Calculated properties

Zn$_{5}$CdS$_{4}$Se$_{2}$ (P3m1) / WC / computed minimum direct energy gap 1.306 eV
fluorine (R$\bar{3}$m) / BLYP+D3 / computed minimum direct energy gap 1.834 eV
CaSr$_{2}$Te$_{3}$ (P$\bar{3}$m1) / evGW0@r2SCAN / computed minimum direct energy gap 4.239 eV
SrB$_{2}$PtO$_{6}$ (R$\bar{3}$), biaxially strained by +3% in the (11$\bar{2}$0) plane, cell otherwise fixed / r2SCAN0 / computed minimum direct energy gap 5.053 eV
zinc-blende ZnO / LDA / computed minimum direct energy gap 0.621 eV [expt.: band gap 3.27 eV (zinc blende)]
Mg$_{2}$AsH (R$\bar{3}$m), using the Mg$_{2}$PH cell parameters / PBEsol+D3 / computed minimum direct energy gap 2.341 eV
Y$_{2}$O$_{2}$ClBr (P4mm), using the La$_{2}$O$_{2}$ClBr cell parameters / HSE06 / computed minimum direct energy gap 5.512 eV
SnBiAgS$_{4}$ (Imma) / HISS+SOC / computed minimum direct energy gap 1.702 eV